Calculated properties

1. Sc2Zn2O in Fd-3m: r2SCAN+rVV10 highest ⁴⁵Sc NQR frequency 14.83 MHz